Computed values

Crystal; System; Method; Remark; Energy of the heaped or upright form less the flat-lying form [eV]
5-atom Ta cluster on the Ti(0001) surface; unreacted on the surface; GGA-PBEsol; "the same calculation in r2SCAN+rVV10 missed its lab check; the program warned about an electronic state; the slab's magnetism may be an artefact"; 1.30
5-atom Mo cluster on the W(110) surface; unreacted on the surface; GGA-PBEsol; the same calculation in r2SCAN+rVV10 missed its lab check; 1.79
a 3-atom W cluster on monolayer WS2; unreacted with the surface; GGA-PBEsol; "the same calculation in r2SCAN+rVV10 missed its lab check; rests on an intact structure that is metastable against reacting with the surface; the flat form isn't level"; 0.07
a 4-atom Ni cluster on TiN(111), with a full layer of O in the places of the next N; unreacted with the surface; RPBE; "the same calculation in r2SCAN+rVV10 missed its lab check; an idealized termination"; -0.85
4-atom Co cluster on the Cu(100) surface; unreacted on the surface; r²SCAN+rVV10; this method missed its lab check; 0.99
4-atom Al cluster on the Ir(111) surface; unreacted on the surface; r²SCAN+rVV10; this method missed its lab check; 1.77
a 6-atom Sn cluster on Mo(110); unreacted with the surface; r²SCAN+rVV10; "this method missed its lab check; a larger cell may hold a lower, longer shape"; 1.22
a 2-atom Rh cluster on a free monolayer of MoS2, with one top S in 16 missing; unreacted with the surface; r²SCAN+rVV10; "this method missed its lab check; only one of the forms has an atom in the vacancy"; 3.31
a 4-atom Rh cluster on monolayer MoSe2; unreacted with the surface; rev-vdW-DF2; "the same calculation in r2SCAN+rVV10 missed its lab check; the flat form isn't level"; -0.64
3-atom Cu cluster on bare hexagonal La2O3(0001); unreacted on the surface; rev-vdW-DF2; the same calculation in r2SCAN+rVV10 missed its lab check; 0.29
5-atom Au cluster on the Al(111) surface; unreacted on the surface; r²SCAN+rVV10; "this method missed its lab check; a larger cell may hold a lower, longer shape"; 0.56
a 4-atom Ni cluster on bare α-Al2O3(0001); unreacted with the surface; GGA-PBEsol; "the same calculation in r2SCAN+rVV10 missed its lab check; the flat form isn't level"; 0.35
Al cluster (n = 2) deposited on α-cristobalite SiO₂(101) with 4.9 Q³ (single) silanols per nm²; unreacted on the surface; HSE06+D3(BJ)//r²SCAN+rVV10; the same calculation in r2SCAN+rVV10 missed its lab check; 0.21
Co_2 cluster on the clean MgO(100) surface; unreacted on the surface; HSE06+D3(BJ)//r²SCAN+rVV10; the same calculation in r2SCAN+rVV10 missed its lab check; 0.07
Rh_4 cluster on the clean ZrN(100) surface; unreacted on the surface; r²SCAN+rVV10; this method missed its lab check; -0.03
Mn4 cluster adsorbed on graphene; unreacted on the surface; GGA-PBEsol; the same calculation in r2SCAN+rVV10 missed its lab check; -1.00
Pt_6 adsorbed on pristine β-Si₃N₄(0001); unreacted on the surface; r²SCAN+rVV10; "this method missed its lab check; the surface is metastable, as it has a lower form; the flat form isn't level"; 1.14
a 5-atom Cu cluster on monolayer h-BN; unreacted with the surface; GGA-PBEsol; "the same calculation in r2SCAN+rVV10 missed its lab check; the flat form may be barely stable, or a saddle; the flat form isn't level"; -0.29
Ru_4 cluster on the clean RuAl(110) surface; unreacted on the surface; GGA-PBEsol; the same calculation in r2SCAN+rVV10 missed its lab check; 1.64
Ta_5 cluster on the clean GaN(101̄0) surface; unreacted on the surface; GGA-PBEsol; "the same calculation in r2SCAN+rVV10 missed its lab check; a larger cell may hold a lower, longer shape; rests on an intact structure that is metastable against reacting with the surface"; 0.51
clean W-terminated WC(0001) surface with an adsorbed Ni_4 cluster; unreacted on the surface; RPBE; the same calculation in r2SCAN+rVV10 missed its lab check; 1.45
a 6-atom Ni cluster on bare monoclinic HfO2(-111); unreacted with the surface; r²SCAN+rVV10; "this method missed its lab check; the flat form isn't level"; -0.18
a 2-atom W cluster on Si(111), with one CH3 on each top Si atom; unreacted with the surface; GGA-PBEsol; the same calculation in r2SCAN+rVV10 missed its lab check; -0.34
cluster of 5 Ti atoms on adsorbate-free tetragonal W₂N(001) isostructural with β-Mo₂N; unreacted on the surface; r²SCAN+rVV10; "this method missed its lab check; a larger cell may hold a lower, longer shape; rests on an intact structure that is metastable against reacting with the surface; the slab's magnetism may be an artefact; the surface is metastable, as it has a lower form"; 1.16